Computed values

r2SCAN run on NaSrCmWO6 (F-43m) finished: minimum tungsten–oxygen bond distance d_min = 1.90 Å, minimum sodium–oxygen bond distance d_min = 2.11 Å, nearest-neighbour distance d(Cm–O) = 2.84 Å, minimum strontium–oxygen bond distance d_min = 2.84 Å
r2SCAN run on AgGa2VO6 (C2/c) finished: minimum vanadium–oxygen bond distance d_min = 1.69 Å, minimum gallium–oxygen bond distance d_min = 1.85 Å, minimum silver–oxygen bond distance d_min = 2.30 Å